First-principles data

Calculations on H in an interstitial position (H(i)) in 3C-carborundum (3C polytype, charge 0, spin 1/2, about Cs symmetry, nucleus: C with 4 Si at 1.89 Å, 5.11 Å from the atom with the most spin) with PBEsol on HSE06 geometries (remark: this charge is never the stable one; the cell is far too small for this state) yield an isotropic HFCC for ¹³C of 20.4 MHz, an axial component b of the carbon-13 hyperfine tensor (A∥ = a + 2b) of 0.04 MHz and a ∫(ρ↑ − ρ↓) dV over the atom's Voronoi cell of 0.004 electrons.
With rev-vdW-DF2//PBE0-D3(BJ), we obtain for the gas-phase reaction cyclo[CH(CH3)CH2CH2CH2CH2CH2] → cyclo[CH(CH3)CH2CH2CHCHCH2] + H2 (remark: not checked against measurements) a reaction enthalpy at 298 K of 108.0 kJ mol⁻¹.
Calculations on an O atom (bonded to 1 In and 3 Zn; 3.05 Å from the defect) at an O vacancy (charge +2; the missing O was bonded to 2 In and 1 Ga; nearest metals In at 2.5 Å, In at 2.6 Å, Ga at 2.6 Å, Ga at 3.2 Å and Zn at 3.2 Å) in amorphous InGaZnO4 (cooled at 3 K/ps) with LAK on r²SCAN geometries (remark: such values missed their lab check; a learned potential made the glass) yield a ¹⁷O quadrupolar coupling constant C_Q of 3.39 MHz.
With r2SCAN, we obtain for aluminium nitride (P6_3mc) (wurtzite structure, under a constant hydrostatic tension of 2 GPa, in tension along [0001], other stresses relaxed, stress and strain counted from the hydrostatic state) a d_min(Al–N) at peak stress (neighbor pairs of the unstrained lattice) of 1.9 Å and a max. Al-N interatomic distance at max. stress (zero-strain neighbor list) of 2.19 Å.
With PBEsol, we obtain for substitutional Rh (Ir site) at the 1/2⟨110⟩ dislocation of 60° character in iridium (Fm-3m) (Burgers vector 1/2⟨110⟩, line along ⟨110⟩, glide plane (111), one defect per 8.1 Å of line) (remark: the same calculation in r2SCAN missed its lab check in other metals) a segregation energy to the dislocation, sign chosen so that positive means attraction of 0.10 eV.
With harmonic transition-state theory on r²SCAN+rVV10//rev-vdW-DF2, we obtain for Me-amd* + SiH* formation from SiHN(C(CH3)(NCH3))(CH3)* on (110)-oriented, Ru/Si-terminated RuSi in its CsCl-type phase (Me-amd: N,N'-dimethylacetamidinate) (remark: the same calculation in rev-vdW-DF2 missed its lab check on barriers) a log10 of the forward rate constant in s⁻¹ at 200 °C of 7.6, a log10 of the forward rate constant in s⁻¹ at 300 °C of 8.4, a log10 of the forward rate constant in s⁻¹ at 400 °C of 9.0 and a log10(k_rev/s⁻¹) at 300 °C, per site at unit coverages of 9.6.
With PBE0-D3(BJ) on r²SCAN+rVV10 geometries, we obtain for one HF molecule in B/P co-doped amorphous silica (3 B and 2 P per 14 Si, Si28B6P4O75 supercell) (at one cell's bottleneck, centred 2.22 Å from the nearest atom of the undisturbed glass, closest contact H to O 2.35 Å) (remark: not checked against measurements; the glass is a bond-switching model; for the intact gas, which may also react with the glass) a permeation activation energy EP (maximum along the most favorable pathway through the glass, measured from the free gas) of 0.00 eV and an ETS − E_min for diffusion (TS: highest point of the easiest path through the glass, min: lowest-energy site) of 0.55 eV.
Calculations on the Si-N bond-breaking reaction in wet etching of silicon nitride by aqueous H3PO4 plus H3O⁺ (cluster model Si(OH)3-N(SiH3)2) (3 further explicit waters, etchant at 1 mol/L, its parts already together, associative path) with PBE0-D3(BJ)/SMD//B3LYP-D4 (remark: this method missed its lab check; the change with temperature is unreliable; ωB97M-V's Si-N barriers are far below those from measured etch rates) yield a log10 of the Eyring rate constant per bond (s⁻¹) at 80 °C and 1 M preassociated etchant of 3.1 and a log10 of the Eyring rate constant per bond (s⁻¹) at 160 °C and 1 M preassociated etchant of 3.0.
Calculations on H3PO4-assisted hydrolysis of the Si–N bond in the silicon nitride cluster model Si(NH2)F2-NHSiH3 in aqueous solution (3 further explicit waters, etchant at 1 mol/L, an alternative to the lowest path found, associative path) with ωB97M-V/C-PCM//B3LYP-D4 (remark: this method missed its lab check; ωB97M-V's Si-N barriers are far below those from measured etch rates) yield a largest free energy barrier at 25 °C measured from the reactants or any preceding minimum of 59.1 kJ mol⁻¹.
Calculations on In-Gd co-doped wurtzite AlN with 4.17% In and 4.17% Gd on the cation sites (stress-free, one quasi-random Al44In2Gd2N48 cell) with r2SCAN yield a κ⊥ (static, perpendicular to c, fixed strain) of 8.34 and a c-axis static dielectric constant, strain-clamped of 9.86.
Calculations on a 6-atom Pt cluster on bare α-Al2O3(0001) (unreacted with the surface) with r²SCAN+rVV10 (remark: this method missed its lab check; the flat form may be barely stable, or a saddle; the flat form isn't level) yield an energy of the heaped or upright form less the flat-lying form of -0.11 eV.
With ωB97X-D3(BJ), we obtain for gaseous MgEt(NH2)⁺ (doublet, cation of: amido(ethyl)magnesium) a r(Mg-C) (center to ligand) of 2.286 Å, a distance between Mg and N of 1.842 Å and a C–Mg–N angle of 173 °.